Simulation summary

1T-Li2MnO2 / PW91 (remark: doubtful: it includes the strain energy of another functional's geometry) / ΔH_f: -1.73 eV per atom
Li2IrReO6 in R-3 / MACE-MPA-0 (machine-learned potential) / ΔH_f: -1.63 eV per atom
HfCoNiSi2 in C2/m / MACE-MPA-0 (machine-learned potential) / ΔH_f: -0.77 eV per atom
Sn2Si6C7Ge in P3m1 / DFT-LDA (remark: doubtful: it includes the strain energy of another functional's geometry) / ΔH_f: 0.29 eV per atom
ScNi6C2Te2 in Pm / DFT-LDA / ΔH_f: -0.01 eV per atom
W3GeSi5 in Fmm2 / PET-OMat-S (machine-learned potential) / ΔH_f: -0.25 eV per atom
AlB3N4, 2D sheet / PET-OMat-S (machine-learned potential) / ΔH_f: -0.99 eV per atom
W2HfSnS8 in C2/m / PET-OMAD-S (machine-learned potential) / ΔH_f: -0.75 eV per atom
SrAu5 in P6/mmm / DFT (PBE) / ΔH_f: -0.46 eV per atom
Y2HfO5 in Cmcm / DFT (PBE) / ΔH_f: -3.54 eV per atom
Ge4Si3C in P3m1 / PET-OMAD-S (machine-learned potential) / ΔH_f: 0.30 eV per atom
B20 NiSi / DFT (PBE) (remark: doubtful: it includes the strain energy of another functional's geometry) / ΔH_f: -0.40 eV per atom [measured: NiSi (Pnma): formation enthalpy = -20.6 kcal/mol (298 K)]